Task: estimate the AMSET (r²SCAN's bands fitted to HSE06's, with spin-orbit coupling) result for delafossite RhCuO₂ (R3̄m) (temperature: 600, bands: hse06, carriers: holes, doping: 21).
Answer: S (p-type, 10²¹ cm⁻³, 600 K, AMSET) 241 uV/K, maximum p-type power factor along the best axis at 600 K from AMSET 101.5 μW/(cm K²) and thermoelectric power factor (PF) anisotropy ratio, best/worst axis, with hole doping optimized for the best axis (AMSET, T = 600 K) 6.9